Simulation summary

Compound, Symmetry, Case, Theory, Remark, Result
amorphous In-Zn oxide (In:Zn = 1:1), -, "In atom (with a share of the trapped electrons; neighbours O at 2.17, 2.18, 2.28, 2.31 and 2.44 Å; nearest metal In at 2.78 Å; 4.45 Å from the defect) at interstitial H (charge -1; as a hydroxyl; nearest metals In at 2.5 Å, In at 2.5 Å, In at 2.7 Å, Zn at 2.8 Å and In at 2.9 Å)", HSE06 on r²SCAN geometries, "such values missed their lab check, which had only other elements; a learned potential made the glass; it may ionize in a larger cell; metals trap two of the electrons, and in HSE06 such forms are almost never as stable as charge +1", nuclear quadrupole interaction constant C_Q(¹¹⁵In) -262 MHz; quadrupolar asymmetry parameter ηQ 0.65
clean GaN(101̄0) surface, -, "C atom (bonded to H, 2 C and Co; one of 5 alike) of intact adsorbed CoCp(CO)2, adsorbate coverage of 1.01 per nm²", HSE06 ΔSCF on r²SCAN+rVV10 geometries, not checked against measurements, "core-level C 1s binding-energy shift (relative to C bonded to H, 2 C and Co in gaseous CoCp(CO)2) -0.67 eV"
hexagonal Pd₂Si, "P6̄2m, No. 189", "vacancy-mediated germanium diffusion, occupying the Pd lattice site, associated with a missing Pd atom", PBEsol on r²SCAN geometries, not checked against measurements; the host rearranges differently round the pair and the lone vacancy, solute–vacancy binding energy (positive = attractive) 0.37 eV
NH₃* + I* → NH₂* + HI* on Al-terminated Ni₂Al₃(101̄1), -, -, optB88-vdW//rev-vdW-DF2, not checked against measurements, ΔrE for separately adsorbed species 1.24 eV
Ti substituting for Ni at the Σ3 (111)[11̄0] symmetric tilt grain boundary in CsCl-type NiAl, -, 1.76 at/nm² of solute, r2SCAN, not checked against measurements, "segregation energy at the most favorable site relative to the corresponding bulk NiAl site, negative if segregating -0.71 eV"
antipolar orthorhombic (Pbca) ZrO2 with Zn on 3.12% of the cation sites and compensating vacancies on 1.56% of the O sites, -, "clamped to the polar phase's (111) plane at -2% biaxial strain, in its own lowest orientation, one quasi-random Zr31ZnO63 cell", r²SCAN+rVV10, -, Bader charge of Zn (average) 1.37 e; Bader charge of Zr (average) 2.68 e; Bader charge of O (average) -1.34 e
amorphous In-Ga-Zn oxide (In:Ga:Zn = 2:1:2), -, "H atom (of a hydroxyl; nearest O at 0.999 and 1.57 Å; its O has In at 2.06 Å (which has 6 O), In at 2.12 Å (6 O)) at interstitial H (charge -1; as a hydroxyl; nearest metals Zn at 2.6 Å, In at 2.6 Å, In at 2.9 Å, In at 2.9 Å and In at 3.0 Å)", HSE06 on r²SCAN geometries, "such values missed their lab check, which had only other elements; a learned potential made the glass; it may ionize in a larger cell; metals trap two of the electrons, and in HSE06 such forms are almost never as stable as charge +1", ²H quadrupole coupling C_Q (eQV_zz/h) 0.193 MHz; quadrupolar asymmetry parameter ηQ 0.07
entrance-channel complex of the gas-phase RuCl₂(CO)₂ + SiH₂Cl₂ → Ru(SiH₂Cl)Cl₃(CO)₂ oxidative addition, -, S = 0, ωB97M-V//ωB97X-D3(BJ), not checked against measurements, enthalpy relative to the separated reactants at 298 K -77.1 kJ mol⁻¹
the aqueous cleavage of the Hf-O bond of Hf(OH)3-OAl(OH)2(H2O) (a cluster model of doped or mixed HfO2) by F⁻, -, "3 further explicit waters, etchant at 1 mol/L, a path on which the metal first binds the new group", ωB97M-V/C-PCM//B3LYP-D4, "this method missed its lab check; the metal has fewer neighbors than in many solids, so may react far more easily than its film; the metal may hold too few waters; ωB97M-V's barriers on metals are below measured ones; forms with a further bridge, which can be much lower, were left out", "Gibbs free energy barrier at 25 °C (largest rise from the reactants or any preceding minimum) 51.1 kJ mol⁻¹; log10 k (Eyring, per bond, k in s⁻¹, 25 °C, 1 M etchant) 3.8"
"indium gallium oxide (amorphous, 2 In per 1 Ga)", -, "In atom (bonded to 5 O and 1 H; to 6 O without the defect; 2.14 Å from the defect) at an O vacancy holding one H (charge +1; as H on metal; the missing O was bonded to 4 In; nearest metals In at 2.0 Å, In at 2.3 Å, In at 2.4 Å, In at 2.5 Å and In at 3.3 Å)", LAK on r²SCAN geometries, "such values missed their lab check, which had only other elements; a learned potential made the glass; includes a lasting rearrangement of the glass", nuclear quadrupole interaction constant C_Q(¹¹⁵In) -165 MHz
reaction Mo(CH2CHCH2)Cp(CO)2* → Mo(cyclo[CCHCHCHCH])(CH2CHCH2)(CO)2* + H* on Mo(110) precovered with 9.1 CO per nm², -, cell cross-section 1.75 nm^2, r²SCAN+rVV10//rev-vdW-DF2, "the same calculation in rev-vdW-DF2 missed its lab check on clean surfaces' barriers; the barrier may be far too high, as the path may not begin at the reactant's lowest pose; any barrier to entering the layer is left out", transition-state energy referenced to the vapour-phase reactant -1.13 eV
"SiO₂ (amorphous, surface OH: 4.1 nm⁻²)", -, "band of the N-C stretch of CH3 bonded to N (mixed with the N-C stretch of CH2 bonded to C and N; C-C stretch of CH3 bonded to C; the 2nd highest in wavenumber of 3 such; 2 modes per cell) at the reacting site after the step O-H* + Hf(NEtMe)4 → O-Hf(NEtMe)3* + HNEtMe, supercell cross-section 1.5 nm²", rev-vdW-DF2, "one small patch, and a learned potential made the glass; the product may have lower forms", ⟨d⟩ of the stretching bonds 1.464 Å
"InGaZnO₄ (amorphous, surface OH: 6.9 nm⁻²)", -, "band of the Ga-O stretch of OH bonded to Ga (one mode per cell) at the reacting site before the step O-SiH2(NEt2)* + H2O → O-SiH2(OH)* + HNEt2 (earlier: SiH2(NEt2)2 binds at O-H and loses NEt2 as HNEt2), supercell cross-section 1.2 nm²", r²SCAN+rVV10, "one small patch, and a learned potential made the glass", ⟨d⟩ of the stretching bonds 1.825 Å; Cartesian harmonic force constant k coupling the two atoms along their bond 16.2 eV/Å²
"Hf₀.₂₅Zr₀.₇₅O₂:Ge (Pca2₁, Ge on 3.12% of cation sites)", -, "σ = 0, Zr₂₄Hf₇GeO₆₄ SQS (one configuration), homogeneous P reversal through P4_2/nmc", PBEsol, not checked against measurements, "ferroelectric switching energy barrier 30.4 meV per formula unit; energy difference between the reversed and initial states at fixed dopant positions 0.0 meV per formula unit; c-axis spontaneous polarization, half the polarization change on switching 50.1 μC/cm²"
"gallium zinc oxide (amorphous, 2 Ga per 1 Zn)", -, "O atom (neighbours Ga at 1.84 Å (which has 4 O), Ga at 1.86 Å (4 O), Ga at 1.89 Å (5 O)), quenched structure 3, no defects, broadening of 1 eV, energy axis shifted so the ZnO peak matches experiment", r²SCAN with a full core hole, not checked against measurements; a learned potential made the glass, maximum cross section σ_max of the sole O K-edge absorption peak 1.25 Mb
gaseous CoS2, -, name: cobalt disulfide, G0W0@ωB97X-D3(BJ)//ωB97X-D3(BJ), not checked against measurements; a ground state's spin is unsure, "binding energy of the occupied level numbered 13 from the HOMO, degenerate sets counted once 13.2 eV; binding energy of the occupied level numbered 14 from the HOMO, degenerate sets counted once 13.8 eV; binding energy of the occupied level numbered 15 from the HOMO, degenerate sets counted once 14.2 eV; binding energy of the occupied level numbered 16 from the HOMO, degenerate sets counted once 14.4 eV; binding energy of the occupied level numbered 17 from the HOMO, degenerate sets counted once 20.2 eV; binding energy of the occupied level numbered 18 from the HOMO, degenerate sets counted once 20.7 eV"
anatase (TiO₂), -, "titanium vacancy, M_tot = 0 μ_B at q = -2, M_tot = 1 μ_B at q = -3, metastable state at q = -2", DD-r²SCAN, "one charge is never the lowest (negative U); a lower electronic state was found; one vibration describes it poorly; the host also self-traps holes; from an extrapolated curve; such barriers missed their lab check, and real ones can be far lower", Marcus activation energy for hole capture by the defect in charge state -3 0.25 eV
"breaking of the germanium–silicon bond of Ge(SiH₃)₂(OH)-SiH₃, a cluster mimicking SiGe, by the F⁻ anion with the NH₄⁺ cation in water", -, "extra explicit H2O: 3, etchant: 1 mol/L, preassociated, pathway: direct, no adduct", LC-ωPBE-D3(BJ)/SMD//B3LYP-D4, "this method missed its lab check; rough, as its top isn't a saddle; ωB97M-V's barriers for Ge and SiGe are far above those from measured etch rates", Gibbs free energy barrier at 25 °C (largest rise from the reactants or any preceding minimum) 163.7 kJ mol⁻¹; log10 of the reaction rate per bond in 1/s from the Eyring equation at 25 °C with the preassociated etchant complex at 1 M -15.9
silicon dangling bond with back bonds to two oxygen atoms and one silicon atom near the interface of SiO₂ with Si₀.₇₅Ge₀.₂₅(110) strained to match the silicon lattice, -, "1.4 Å into the amorphous SiO2 from interface 1, total charge 0, reaction: Si-H + NH3 → Si-NH2 + H2", HISS + transition-state theory with a kT/h prefactor, "one path at one site in one model; an end point may not be fully relaxed; more than one step, with one saddle converged; not checked against measurements", log10 of the ZPE-corrected reverse rate constant in s⁻¹ at 125 °C 1.0; log10 of the ZPE-corrected reverse rate constant in s⁻¹ at 400 °C 6.1
Ti_Ga substitutional defect at the 180° DW on (213̄0) in wz-GaN, -, "kinked IDB*, kink spacing 2½ cells, migrating by kink motion, charge state +1, one defect per 87 Å² of wall", r²SCAN+rVV10, not checked against measurements, energy barrier for moving the defect-free domain wall over the same wall area 1.138 eV
the aqueous cleavage of the Si-O bond of SiF3-OTi(OH)3 (a cluster model of a silicate of Ti) by F⁻, -, "3 further explicit waters, etchant at 1 mol/L, associative path", ωB97M-V/C-PCM//B3LYP-D4, "this method missed its lab check; includes the metal's uptake of water; the metal may hold too few waters; forms with a further bridge, which can be much lower, were left out", "complexation free energy at 25 °C (reactant complex minus separated reactants) -1.3 kJ mol⁻¹; Gibbs free energy of the first transition state (Si-F bond formation) relative to the separated reactants at 25 °C 2.0 kJ mol⁻¹; Gibbs energy change from the separated reactants to the first intermediate (adduct) at 25 °C -30.7 kJ mol⁻¹; ΔG(separated reactants → transition state 2) for forming the Si–O bond at 25 °C -11.4 kJ mol⁻¹; relative Gibbs energy of the adduct INT2 (25 °C, separated reactants as zero) -27.0 kJ mol⁻¹; ΔG‡ for H transfer via TS3 measured from the separated reactants at 25 °C -22.2 kJ mol⁻¹"
extra O atom at an interstitial site near the amorphous Al₂O₃/amorphous InGa₃Zn₂O₈ interface, -, "1.9 Å into the amorphous InGa3Zn2O8 from interface 1, bonded to 2 Ga + 1 Zn at charge +1, bonded to 1 Ga + 1 In + 1 Zn at charge -2", TASK, one site in one model; includes a wider rearrangement of the stack; the defect moves or rebonds away from this site; not converged with the cell's size; its depth differs with its charge; the same calculation in HSE06 missed its lab check, effective correlation energy U_eff at charge state -1 -1.51 eV
tetragonal SrTiO₃, -, "substitutional rhodium on the titanium site, total magnetic moment 2 μB for q = +1 and 1 μB for q = 0", HISS, "depends on the cell's size; may include a distortion of the host itself; from an extrapolated curve; such barriers missed their lab check, and real ones can be far lower", "classical activation energy for electron capture at charge +1, from the CC diagram 1.00 eV; classical barrier to hole trapping by the defect in charge state 0, from configuration-coordinate curves 0.01 eV"
carbon substituting for oxygen together with added hydrogen near the amorphous SiO₂/amorphous InGaZnO₄ interface, -, "d_int = 6.7 Å (in a-InGaZnO₄, from interface #2)", HSE06, one site in one model, net spin polarization N↑ − N↓ in charge state +3 0.00 μ_B